- HfSiO<sub>4</sub> (space group No. 141), Si<sub>Hf</sub>-V<sub>O</sub> associate, charge +2, Cs symmetry, local vibrational mode: the highest of 5, mostly of atoms other than the defect's Si, in a phonon gap: r2SCAN meta-GGA (remark: its lab check passed, but had no case like this) harm. freq. 848 cm^-1, ω<sub>harm</sub> (96-site cell) 825 cm^-1
- H-covered Si(001)-2×1 with unrebonded SB steps, reaction AsH3(g) + H* → AsH2* + H2(g) (exchange with a surface group; the two bonds swap partners) at a surface Si atom at a step's edge, 4.73 nm² cell: RPBE//r2SCAN+rVV10 (remark: not checked against measurements) adsorption energy prior to reaction, negative for binding 0.16 eV, reaction energy after desorption of the gaseous product, relative to the separated reactants 0.10 eV, energy change from separated reactants to products still adsorbed on the surface 0.10 eV, energy of desorption of the gaseous product 0.00 eV
- Si<sub>32</sub>P<sub>4</sub>O<sub>74</sub> model of phosphosilicate glass with one phosphorus atom per eight silicon atoms, one H2O molecule, in the ring of 8 Si and 8 O forming one cell's limiting constriction, whose centre lies 1.46 Å from the nearest atom of the undistorted network, shortest contact 1.56 Å for H···O: transition-state theory on r2SCAN+rVV10 (remark: not checked against measurements; the glass is a bond-switching model; a lower path may be missing; uncertain by an order of magnitude or more; a real film may be far more permeable) log10 permeability coefficient (mol m⁻¹ s⁻¹ Pa⁻¹) for that cell at 200 °C, dilute gas -18.6, log10 permeability coefficient (mol m⁻¹ s⁻¹ Pa⁻¹) for that cell at 400 °C, dilute gas -17.8, log10 permeability coefficient (mol m⁻¹ s⁻¹ Pa⁻¹) for that cell at 900 °C, dilute gas -16.9
- 2H-MoS<sub>2</sub> (space group No. 194), Pd<sub>Mo</sub> defect: r2SCAN+rVV10 (remark: this charge state isn't settled) palladium Bader net charge at a total defect charge of 0 0.34 e, palladium Bader net charge at a total defect charge of -2 0.35 e
- wurtzite AlN with Mg on 16.7% of the cation sites and Ti on 16.7% of the cation sites, stress-free, one quasi-random Al32Mg8Ti8N48 cell, single domain: HSE06 hybrid DFT (remark: the same calculation in r2SCAN+rVV10 missed its lab check) piezoelectric coefficient d<sub>33</sub> 10.8 pm/V, piezoelectric coefficient d<sub>31</sub> -4.0 pm/V, piezoelectric coefficient d<sub>15</sub> -2.1 pm/V, thin-film piezoelectric coefficient d33,f along c, substrate-clamped 7.16 pm/V
- bare Cu(111) as against amorphous SiO<sub>2</sub> with 4.1 × 10¹⁴ OH/cm², initial uptake of HfCl4 after the inhibitor bis(dimethylamino)dimethylsilane (100 Pa; a full layer wherever it stays), precursor pressure of 10 Pa: transition-state theory on optB88-vdW//r2SCAN+rVV10 (no better than guessing on published processes) (remark: r2SCAN+rVV10 missed its lab check on sticking probabilities; first steps on ideal surfaces, not a film's selectivity; one patch of a glass that a learned potential made; the limits are for a further step that takes 1 s or no time; the slab has a lower form; this approach missed its lab check on selectivity; uptake on SiO2 is rough) lower limit of log10 of the uptake-rate ratio Cu(111)/SiO<sub>2</sub> at 150 °C -8.0, lower limit of log10 of the uptake-rate ratio Cu(111)/SiO<sub>2</sub> at 250 °C -9.2, lower limit of log10 of the uptake-rate ratio Cu(111)/SiO<sub>2</sub> at 350 °C -9.7, upper limit of log10 of the uptake rate on Cu(111) over that on SiO<sub>2</sub> at 150 °C 0.0, upper limit of log10 of the uptake rate on Cu(111) over that on SiO<sub>2</sub> at 250 °C 0.4, upper limit of log10 of the uptake rate on Cu(111) over that on SiO<sub>2</sub> at 350 °C 0.9
- Bi/1H-MoTe<sub>2</sub> monolayer with one upper-face Te monovacancy (one Bi atom, no substrate), adsorption from the upper side, relaxed: r2SCAN+rVV10 QTAIM charge of Bi 0.03 e, Hirshfeld magnetic moment of Bi 0.08 Bohr magnetons, M<sub>tot</sub> 1 Bohr magnetons, closest Bi–Mo distance 2.86 Å
- amorphous oxide with a metal composition of In:Ga:Zn = 2:1:1, O atom (bonded to 1 In, 1 Ga and 1 Zn; 3.79 Å from the defect) at interstitial H (charge -1; as H on metal; nearest metals Ga at 1.8 Å, In at 2.0 Å, Zn at 2.5 Å, In at 3.1 Å and Ga at 3.2 Å): r2SCAN meta-GGA (remark: not checked against measurements; a learned potential made the glass; usually not the lowest form at this charge; without the cell's charged background, about 0.2 eV higher per unit of positive charge; with the core hole its sign may differ) O 1s XPS binding energy shift (initial-state approximation) referenced to the mean of all O sites in the defect-free film -0.28 eV, initial-state O 1s core-level shift (CLS) from the same atom's binding energy in the pristine structure 0.01 eV
- gas-phase dissociative electron attachment e⁻ + SnCl3(OEt) → SnCl2(OEt) + Cl⁻: r2SCAN-D4//ωB97X-D3(BJ) (remark: not checked against measurements) E<sub>th</sub> (thermochemical, 0 K) -0.09 eV
- I adlayer on the Pt(111) surface, slab area 1.29 × 10⁻¹⁴ cm² per cell: harmonic free energies on optB88-vdW//rev-vdW-DF2 (remark: rough, and ignores reactions; a lower bound, as no denser layer was counted) equilibrium surface coverage at 200 °C under 10 Pa of I2 7.0 per nm²
- SiMe2Cl2 adsorbed on hydroxylated α-Al2O3(0001), with 15.3 bridging OH per nm², molecular adsorbate, areal density 0.73 nm⁻²: RPBE-D3//r2SCAN+rVV10 (remark: not checked against measurements) ΔE<sub>ads</sub> (negative means binding) -0.60 eV
- N dangling bond (backed by two Si) near the interface of nitrided SiO2 on Si0.75Ge0.25(110) strained to Si, 0.3 Å into the amorphous SiO2 from interface 2, total charge +1, reaction: N-H → bare N + H in a nearby bond: r2SCAN + harmonic transition-state theory (remark: one path at one site in one model; the atom ends bonded to another, not bare; the bonds that change differ from those named; a carrier stays in the bands, so the reacting atoms have another charge; only H's modes are counted; no tunnelling; not checked against measurements) H/D KIE for the reverse step at 125 °C 2.1, H/D KIE for the reverse step at 400 °C 1.7
- the gas-phase ligand exchange Pt(CH3)2(cod) + Si2H6 → PtH(CH3)(cod) + CH3SiH2SiH3, cod: 1,5-cyclooctadiene: ωB97X-D3(BJ) entropy change at 298 K and 1 bar from the separated reactants to the singlet activated complex of step 1 of 2 -186.4 J/(mol K), change in zero-point energy from the free reactants to the transition state of step 1 of 2 on the singlet surface 9.0 kJ mol⁻¹
- amorphous oxide with a metal composition of In:Ga:Zn = 5:1:3, In atom (with a share of the trapped electrons; neighbours O at 2.07, 2.17, 2.21 and 2.23 Å; nearest metal Zn at 3.04 Å; 1.83 Å from the defect) at an O vacancy holding one H (charge -1; as H on metal; the missing O was bonded to 1 Ga and 2 Zn; nearest metals In at 1.6 Å, In at 1.8 Å, Zn at 1.9 Å, Zn at 3.5 Å and In at 3.6 Å): r2SCAN meta-GGA (remark: a learned potential made the glass; it may ionize in a larger cell; metals trap two of the electrons, and in HSE06 such forms are almost never as stable as charge +1) gain ΔN<sub>s</sub> in sphere-integrated s-state occupation, referenced to the same atom in the defect-free system 0.05
- gaseous BMe2(NHtBu), name: (tert-butylamino)dimethylborane: ωB97X-D3(BJ) zero-point energy 5.955 eV
- (100) surface of tetragonal (P42/nmc) ZrO2, indexed on the primitive cell, with water at a chemical potential of -1.0 eV from a free molecule's energy at 0 K, lowest termination found: r2SCAN+rVV10 (remark: not checked against measurements) water coverage 8.0 H2O per nm²
- wurtzite CdSe (space group P63mc), Fe on Cd's site, in the growth that favours it most, with chemical potentials relative to the elements of 0 eV for Fe and -0.67 eV for Cd: r2SCAN+rVV10 with HSE06 band edges (remark: not checked against measurements) energy of formation for net charge +1 with the electron chemical potential at the VBM -0.41 eV, energy of formation for net charge 0 with the electron chemical potential at the VBM 0.41 eV, energy of formation for net charge -1 with the electron chemical potential at the VBM 2.72 eV, defect formation energy E^f for a mid-gap Fermi level 0.38 eV
- freestanding (010)-oriented HfO<sub>2</sub> thin film 4 cation layers thick, cut from the ferroelectric orthorhombic Pca2_1 phase, polar c axis, 2 O replaced with F (2 F per O) on each face of a 26 Å² surface cell: r2SCAN+rVV10 (remark: not checked against measurements; it may have no barrier to the lower form; only metastable) surface excess stress parallel to the cell edge of length 5.04 Å (positive values indicate tension) -0.05 N/m, surface stress component perpendicular to the 5.04 Å axis (positive in tension) 1.22 N/m, absolute in-plane shear surface stress parallel to the 5.04 Å cell edge 0.96 N/m
- reaction tmeda* → CH3N(CH2)CH2CH2N(CH3)CH3* + H* on Al/Co-terminated CoAl(110), tmeda: tetramethylethylenediamine: harmonic transition-state theory on RPBE//rev-vdW-DF2 log10 of the reverse rate constant in s⁻¹ at 300 °C, per site at unit coverages 2.6, reactive sticking coefficient at 300 °C (log10) -14.8
- BeO (space group P63mc), inversion domain boundary of the type IDB* on (10-10): LDA on r2SCAN geometries (remark: not checked against measurements) fault energy per unit area 250 mJ/m²
- GaN (P63mc) with Se on 2.08% of the N sites (9.2×10²⁰ cm⁻³), periodic array of neutral dopants, at the undoped r2SCAN lattice, no spin-orbit coupling: LAK on r2SCAN geometries (remark: not checked against measurements) doping-induced valence band edge shift (aligned at the host cores) -0.014 eV, unfolded spectral weight of the valence band maximum 98 %, Se-projected weight of the valence-band edge 1.9 %, doping-induced conduction band edge shift (aligned at the host cores) -0.017 eV, band-unfolding weight of the CBM state 97 %, Se character of the CBM 0.6 %
- the reaction CHNH* → CNH* + H* on Mo(111): rev-vdW-DF2 C-H bond length in the transition state (breaking bond) 1.43 Å, ν<sub>imag</sub> of the transition state (magnitude, slab frozen) 839 cm^-1, Bader charge on the adsorbate in the transition state (net) -1.39 e, ΔE<sub>ZPE</sub>‡ for the forward reaction -0.12 eV
- surface reaction HI* + Cl* → HCl* + I* on the Co(0001) surface: RPBE//rev-vdW-DF2 (remark: not checked against measurements) surface reaction energy ΔE, each adsorbate in its own cell -0.42 eV
- H<sub>3</sub>O⁺-mediated Si–N bond hydrolysis in Si(NH<sub>2</sub>)<sub>3</sub>–N(CH<sub>3</sub>)SiH<sub>3</sub> (SiCN cluster model) in aqueous solution, associative attack at 1 molar etchant, with 3 more water molecules included explicitly: ωB97M-V/SMD//B3LYP-D4 (remark: this method missed its lab check) Gibbs free energy of the third intermediate (adduct) relative to the separated reactants at 25 °C -76.6 kJ mol⁻¹, Gibbs energy of the fourth transition state relative to the separated reactants (Si-O forms and 2 H transfers, 25 °C) -7.0 kJ/mol, ΔG of adduct intermediate IM4 with respect to the separate reactants at 25 °C -89.6 kJ mol⁻¹, Gibbs free energy at 25 °C of adduct intermediate Int5 referenced to the infinitely separated reactants -55.6 kJ mol⁻¹, Gibbs energy of the sixth transition state relative to the separated reactants (H transfer, 25 °C) -53.8 kJ/mol, ΔG(isolated reactants → adduct IM6) at 25 °C -65.1 kJ mol⁻¹
- amorphous In-Ga-Zn oxide (In:Ga:Zn = 3:1:2), O atom (bonded to 4 In; to 4 In and 1 Zn without the defect; 2.82 Å from the defect) at an O vacancy holding one H (charge +1; as H on metal; the missing O was bonded to 2 In, 1 Ga and 1 Zn; nearest metals Zn at 2.0 Å, In at 2.1 Å, Ga at 2.3 Å, In at 2.5 Å and Zn at 3.2 Å): r2SCAN meta-GGA (remark: such values missed their lab check; a learned potential made the glass) ¹⁷O NMR quadrupolar coupling parameter C_Q -2.41 MHz, EFG tensor asymmetry 0.04
- EtCpH adsorbed on Ir(211), EtCpH: 1-ethylcyclopentadiene: RPBE//rev-vdW-DF2 (remark: the same calculation in rev-vdW-DF2 missed its lab check) binding energy to the surface (negative if bound) -1.89 eV, formation energy with CH<sub>4</sub>(g) and H<sub>2</sub>(g) as reference states 6.06 eV
- bond cleavage in isolated AlCl(OSiH<sub>3</sub>)⁻ giving AlCl + SiH<sub>3</sub>O⁻: ωB97M-V//ωB97X-D3(BJ) (remark: not checked against measurements) dissociation energy at 0 K 2.55 eV
- amorphous oxide with a metal composition of In:Ga:Zn = 4:2:3, In atom (neighbours O at 2.04, 2.07, 2.11, 2.19 and 2.34 Å; nearest metal Ga at 3.31 Å; 2.31 Å from the defect) at an O vacancy (charge +2; the missing O was bonded to 3 In; nearest metals In at 2.3 Å, In at 2.4 Å, In at 2.7 Å, Ga at 3.0 Å and Zn at 3.1 Å): r2SCAN ΔSCF (remark: not checked against measurements; a learned potential made the glass; includes a lasting rearrangement of the glass; without the cell's charged background, about 0.2 eV higher per unit of positive charge) E<sub>B</sub>(In 3d) − ⟨E<sub>B</sub>(In 3d, defect-free film)⟩ 0.59 eV
- low-density non-crystalline InGaZnO<sub>4</sub> (mass density 5.53 g/cm³), O atom (neighbours Ga at 1.87 Å (which has 3 O), Ga at 1.89 Å (4 O), In at 2.06 Å (6 O); 2.97 Å from the defect) at an O vacancy (charge +1; the missing O was bonded to 3 In and 1 Ga; nearest metals Ga at 1.8 Å, In at 2.3 Å, In at 2.5 Å, In at 2.7 Å and Ga at 3.3 Å): r2SCAN meta-GGA (remark: a learned potential made the glass; this form is never the stable one in HSE06) s-channel spin population in the atom's projector augmented-wave sphere 0.004 electrons, p spin population ρ<sub>p</sub> inside the atom's PAW sphere 0.049 electrons
- water-induced Si–C bond rupture in a low-κ organosilicate modeled as a Si(OSiH<sub>3</sub>)(OH)<sub>2</sub>-CH<sub>3</sub> cluster in aqueous solution, +3 explicit H2O, pure H2O, associative: ωB97M-V/SMD//B3LYP-D4 (remark: this method missed its lab check; the change with temperature is unreliable; a lower path may exist) overall free-energy barrier ΔG‡ (80 °C, largest climb from the reactants or any earlier minimum) 209.6 kJ mol⁻¹, log10(k<sub>Eyring</sub>/s⁻¹) per bond at 80 °C in pure water -18.1, overall free-energy barrier ΔG‡ (160 °C, largest climb from the reactants or any earlier minimum) 224.6 kJ mol⁻¹, log10(k<sub>Eyring</sub>/s⁻¹) per bond at 160 °C in pure water -14.1
- rutile TiO2 with 1 Zr for Ti in 8 formula units, (001) film at 0% biaxial strain, space group C2/m, the ideal rutile cell's axes a ≤ b: PBEsol on r2SCAN+rVV10 geometries (remark: not checked against measurements) mean Born dynamical charge of oxygen in the a direction -3.00 e, mean oxygen dynamical effective charge along the b axis -3.00 e, mean O Born charge Z* parallel to the c axis -3.67 e
- Cl-passivated Si(001)-(2×1) with one Ge atom immediately below the reaction site, reaction GeH4(g) + Cl* → H* + GeH3Cl(g) (exchange with a surface group; the two bonds swap partners) at a surface Si atom, slab model with a 2.36 nm² lateral cell: RPBE//r2SCAN+rVV10 (remark: not checked against measurements) E<sub>a</sub> (relative to the adsorbed state) 2.08 eV, transition-state energy relative to the separated reactants 2.20 eV, barrier for the back reaction of the adsorbed products 1.15 eV, ΔE‡_overall, largest rise from any state to a subsequent one, desorption step included 2.20 eV